Calculated properties

formula	space group	system	functional	remark	result
intermetallic TiW4Ru5	P4/mmm, tetragonal	+2.4% (001) biaxial strain	PET-MAD-S 1.6 (machine-learned potential)	-	energy relative to the unstrained cell 22.90 meV/atom; mean in-plane stress, positive in tension 9.863 GPa
potassium tantalum niobium oxide K2TaNbO6	P4/mmm, tetragonal	-	r2SCAN+SOC	without LO-TO splitting	top optical phonon 827 cm-1